Computed values

We ran G0W0@r2SCAN (with r2SCAN's spin-orbit coupling added) on In4AsP3 in Amm2 and found that its calculated spin-orbit-corrected G0W0 minimum direct gap is 1.00 eV and its calculated direct QP gap minus fundamental QP gap (G_0W_0, SOC included) is 0.00 eV.
We ran G0W0@r2SCAN (with r2SCAN's spin-orbit coupling added) on orthorhombic Ca2 Se4 Si1 in Pnma and found that its calculated spin-orbit-corrected G0W0 minimum direct gap is 4.38 eV and its calculated direct QP gap minus fundamental QP gap (G_0W_0, SOC included) is 0.00 eV.
We ran G0W0@r2SCAN (with r2SCAN's spin-orbit coupling added) on rhombohedral Al1 As1 Se1 Zn1 in R3m and found that its calculated spin-orbit-corrected G0W0 minimum direct gap is 2.75 eV and its calculated direct QP gap minus fundamental QP gap (G_0W_0, SOC included) is 0.00 eV.
We ran G0W0@r2SCAN (with r2SCAN's spin-orbit coupling added) on orthorhombic As1 Li1 Sr1 in Pnma and found that its calculated spin-orbit-corrected G0W0 minimum direct gap is 2.16 eV and its calculated direct QP gap minus fundamental QP gap (G_0W_0, SOC included) is 0.00 eV.
When monoclinic Cl1 In5 Se5 in P2_1/m is calculated with G0W0@r2SCAN (with r2SCAN's spin-orbit coupling added), the calculated spin-orbit-corrected G0W0 minimum direct gap is 1.68 eV and the calculated direct QP gap minus fundamental QP gap (G_0W_0, SOC included) is 0.06 eV.
When monoclinic ordered Ga0.75Al0.25N in Pm is calculated with G0W0@r2SCAN (with r2SCAN's spin-orbit coupling added), the calculated spin-orbit-corrected G0W0 minimum direct gap is 4.11 eV and the calculated direct QP gap minus fundamental QP gap (G_0W_0, SOC included) is 0.00 eV.
When tetragonal Hg1 Li2 Se4 Sn1 in I-42m is calculated with G0W0@r2SCAN (with r2SCAN's spin-orbit coupling added), the calculated spin-orbit-corrected G0W0 minimum direct gap is 2.03 eV and the calculated direct QP gap minus fundamental QP gap (G_0W_0, SOC included) is 0.00 eV.
We ran G0W0@r2SCAN (with r2SCAN's spin-orbit coupling added) on cubic magnesium telluride in F-43m and found that its calculated spin-orbit-corrected G0W0 minimum direct gap is 3.87 eV and its calculated direct QP gap minus fundamental QP gap (G_0W_0, SOC included) is 0.00 eV.
When orthorhombic Ba5 O2 Sb2 in Ima2 is calculated with G0W0@r2SCAN (with r2SCAN's spin-orbit coupling added), the calculated spin-orbit-corrected G0W0 minimum direct gap is 1.95 eV and the calculated direct QP gap minus fundamental QP gap (G_0W_0, SOC included) is 0.07 eV.
When monoclinic Ba4 Br4 Si1 in C2/m is calculated with G0W0@r2SCAN (with r2SCAN's spin-orbit coupling added), the calculated spin-orbit-corrected G0W0 minimum direct gap is 1.48 eV and the calculated direct QP gap minus fundamental QP gap (G_0W_0, SOC included) is 0.04 eV.
We ran G0W0@r2SCAN (with r2SCAN's spin-orbit coupling added) on Tl3AsS3 in R3m and found that its calculated spin-orbit-corrected G0W0 minimum direct gap is 1.76 eV and its calculated direct QP gap minus fundamental QP gap (G_0W_0, SOC included) is 0.00 eV.
We ran G0W0@r2SCAN (with r2SCAN's spin-orbit coupling added) on monoclinic Ba1 Bi2 O4 in C2/m and found that its calculated spin-orbit-corrected G0W0 minimum direct gap is 4.05 eV and its calculated direct QP gap minus fundamental QP gap (G_0W_0, SOC included) is 0.03 eV.
When X2-Y2SiO5 in C2/c is calculated with G0W0@r2SCAN (with r2SCAN's spin-orbit coupling added), the calculated spin-orbit-corrected G0W0 minimum direct gap is 7.30 eV and the calculated direct QP gap minus fundamental QP gap (G_0W_0, SOC included) is 0.00 eV.
We ran G0W0@r2SCAN (with r2SCAN's spin-orbit coupling added) on Na2AgP in Cmcm and found that its calculated spin-orbit-corrected G0W0 minimum direct gap is 1.48 eV and its calculated direct QP gap minus fundamental QP gap (G_0W_0, SOC included) is 0.11 eV.
When Sr5Sn2As6 in Pbam is calculated with G0W0@r2SCAN (with r2SCAN's spin-orbit coupling added), the calculated spin-orbit-corrected G0W0 minimum direct gap is 0.90 eV and the calculated direct QP gap minus fundamental QP gap (G_0W_0, SOC included) is 0.02 eV.
We ran G0W0@r2SCAN (with r2SCAN's spin-orbit coupling added) on tetragonal O6 Sn2 Ti1 in P4_2/mnm and found that its calculated spin-orbit-corrected G0W0 minimum direct gap is 3.97 eV and its calculated direct QP gap minus fundamental QP gap (G_0W_0, SOC included) is 0.00 eV.